Simulation summary

According to r2SCAN+rVV10, the band of the bend of OH bonded to Si (mixed with the C-C stretch of CH3 bonded to C; rock of CH3 bonded to C; 2 modes per cell) at the reacting site after the step O-SiMe3* + AlMe2(OiPr) → O-AlMe(OiPr)* + SiMe4 (earlier: SiMe3(NMe2) binds at O-H and loses NMe2 as HNMe2) on alpha-cristobalite SiO2 (101) surface carrying 4.9 × 10¹⁴ single silanols/cm² (1.6 nm² per periodic cell) (remark: such values missed their lab check in r2SCAN+rVV10; the product may have lower forms) has a position of the band's lowest-lying mode in the harmonic approximation of 1148 cm^-1 and a harmonic wavenumber of the highest mode in the band of 1156 cm^-1.

According to r2SCAN+rVV10, the band of the antisymmetric deformation of CH3 bonded to Si (mixed with the umbrella of CH3 bonded to N; 4 modes per cell) at the reacting site after the step SiMe2(NMe2)2 → SiMe2(NMe2)* + NMe2* on bare m-HfO2(-111) (1.3 nm² per periodic cell) (remark: such values missed their lab check in r2SCAN+rVV10; the product may have lower forms) has a position of the band's lowest-lying mode in the harmonic approximation of 1427 cm^-1 and a harmonic wavenumber of the highest mode in the band of 1445 cm^-1.